DFT results

Calculations on a (001) film of Ti2Rh3 (about 8 Å thick, with Ni for the outermost Rh) with DFT-HSE06 yield a calculated band gap E_g of 0.00 eV.